Q: What does DD-PBE0 on HSE06 geometries give for interstitial Al in w-AlN (charge +2, spin 1/2, about C3v symmetry, nucleus: Al with 3 N at 1.83 Å and 6 Al at 2.41 Å, part of the defect and with the most spin) (remark: this charge is never the stable one; the isotropic part lacks core polarization)?
A: The isotropic ²⁷Al hyperfine coupling a is 1028 MHz and the axial ²⁷Al hyperfine coupling b (A∥ = a + 2b) is 48.3 MHz.

Task: estimate the HSE06 result for F on the O site in theta-Al2O3 (charge 0, spin 1/2, on the O site with 3 Al at a mean 1.79 Å, about Cs symmetry, nucleus: Al with 6 O at 1.84 to 2.01 Å, 3.23 Å from the atom with the most spin, mean of 2 alike) (remark: this charge is never the stable one; the isotropic part lacks core polarization).
Answer: isotropic ²⁷Al hyperfine coupling a 28.8 MHz and axial ²⁷Al hyperfine coupling b (A∥ = a + 2b) 1.40 MHz